compound & system & functional & remark & solution energy at the lowest site (from the free gas, negative if bound, median over 5 cells) [eV] \\
\hline
glassy SnO2 & one Ar atom & rev-vdW-DF2 on r²SCAN+rVV10 geometries & not checked against measurements; a learned potential made the glass & 2.17 \\